RPBE at r2SCAN's lattice predicts that N substituting for O neighboring Si substituting for Ga (N_{O}–Si_{Ga}) in InGaZnO4 (indium gallium zinc oxide) in P2/m (Ga and Zn ordered in rows, charge 0, C1 symmetry, local vibrational mode: the highest of 4, shared by the defect's N and Si) (remark: its lab check passed, but had no case like this) has a harmonic wavenumber of 915 cm-1.
PBE0-D3(BJ)//ωB97X-D3(BJ) gives the gas-phase dissociative electron attachment e⁻ + BCl2(NHMe) → BCl2 + NHMe⁻ (remark: not checked against measurements) a thermochemical threshold energy at 0 K of 5.18 eV.
transition-state theory on optB88-vdW//r2SCAN+rVV10 predicts that the reaction [S]* + MoCp2H2 → H* + [S]MoH(C5H5)2* (MoCp2H2 = bis(cyclopentadienyl)dihydridomolybdenum) at a full inhibitor layer of butanethiol (bound by BuSH → C4H9* + S* + ½ H2; 2.7 per nm²) on bare W(110) (1.48 nm² cell, gas at 10 Pa) (remark: not checked against measurements; a spectator ligand has slipped on or left its metal; with estimated vibrations) has a log10 of the rate constant of the reaction from the adsorbed state in s⁻¹ (250 °C) of -12.0.
transition-state theory on optB88-vdW//r2SCAN+rVV10 predicts that MoOF4 adsorbed on a full inhibitor layer of aniline (bound by aniline → C6H6N* + ½ H2; 4.5 per nm²), less one molecule per cell, on bare TiN(100) (1.78 nm² cell, gas at 10 Pa) (remark: not checked against measurements; with estimated vibrations) has a log10 of the equilibrium fractional coverage by the intact molecule, ignoring reactions (400 °C) of 0.0.
harmonic transition-state theory on optB88-vdW//rev-vdW-DF2 gives CH3CHC(a) → CH2CHC(a) + H(a) on the Si-terminated (112) face of the tetragonal polymorph of MoSi2 (remark: the same calculation in rev-vdW-DF2 missed its lab check on barriers) a log10 of the backward rate constant in s⁻¹ (300 °C, per site at unit coverages) of 3.9.
ωB97X-D3(BJ) predicts that the gas-phase conversion of CrO2Cl2 to CrO2(SiH3)Cl via silylation by Si2H6 with release of SiH3Cl has a Si-Cl distance (new bond in the second product) of 2.05 Å, a Si-Cl Mayer bond order (new bond in the second product) of 1.13 and a Hirshfeld charge on the Si in the second product of 0.34 e.
r2SCAN-D4//ωB97X-D3(BJ) gives the gas-phase dissociative ionization e⁻ + MnOBr2 → MnOBr⁺ (rearranged) + Br + 2 e⁻ (remark: not checked against measurements) a thermochemical threshold energy at 0 K of 12.72 eV.
r2SCAN+rVV10 predicts that P_Se defect in a free-standing 1T-ZrSe2 monolayer (remark: depends on the cell's size; such values missed their lab check) has a transition level above valence band (+2/+1) of -0.39 eV, a transition level below conduction band (+2/+1) of 1.23 eV and a transition level relative to the vacuum level (+2/+1) of -6.38 eV.
rev-vdW-DF2 predicts that AlI adsorbed on the Al/Ir termination of IrAl(110) has a zero-point energy change on adsorption of 0.05 eV, a net Bader charge on the adsorbate of 1.10 e, a work function change on adsorption (one adsorbate per 1.02 nm²) of 0.08 eV and a highest harmonic wavenumber of the adsorbate of 462 cm-1.
HSE06 ΔSCF on r2SCAN+rVV10 geometries gives a surface N atom (bonded to 3 H and Al; donating 2 H bonds to N, donating an H bond to O; 0.1 Å below the adsorbate-free surface's top heavy atom) beside reacted HCOOH (split into CHO2 (with no bond to the surface) and H (on N)) on AlN(0001) with NH3 adsorbed on a quarter of the first-layer Al atoms and NH2 on all the others (surface coverage 1.00 nm⁻²) (remark: its lab check passed, but had no case like this; the slab has an unscreened polarization field; the slab's own field lowers the top's lines by roughly 0.55 eV against the substrate's; other products may be lower) a core-level N 1s binding energy (from the vacuum level of the adsorbate-free surface, calibrated to one measured line) of 403.10 eV and a core-level N 1s binding-energy shift (relative to the substrate's own line) of 2.34 eV.
PBEsol ΔSCF on HSE06 geometries gives an In atom (bonded to 4 O at 1.95 to 2.20 Å; 3.1 Å from the defect's centre; 0.7 Å into the amorphous SiO2 from the interface) at an O vacancy with added H (charge +3; 1.2 Å into the amorphous InGaZnO4 from the interface) in a stack of a-SiO2-coated a-InGaZnO4 (remark: atoms' shifts narrowly missed their lab check; one small model of the interface; includes a wider rearrangement of the stack; atoms move off their sites; the passivant doesn't stay bonded at the defect; a final state kept from drawing electrons into an empty level) a core-level In 3d binding-energy shift (relative to the same atom without the defect) of 1.40 eV, an initial-state part of the In 3d shift (relative to the same atom without the defect) of 1.48 eV and a final-state (screening) part of the In 3d shift (relative to the same atom without the defect) of -0.08 eV.
transition-state theory on optB88-vdW//r2SCAN+rVV10 predicts that the reaction O-H* + HfCpCl3 → O-Hf(C5H5)Cl2* + HCl (HfCpCl3 = trichloro(cyclopentadienyl)hafnium) on β-Si3N4(0001) with 6.0 OH and 6.0 NH per nm² (1.50 nm² cell, gas at 10 Pa) (remark: r2SCAN+rVV10 missed its lab check on sticking probabilities; includes a surface proton's move; the slab has a lower form) has a Arrhenius activation energy of the reaction from the adsorbed state (250 °C) of 0.96 eV and a log10 of the rate constant of the reaction from the adsorbed state in s⁻¹ (250 °C) of 3.8.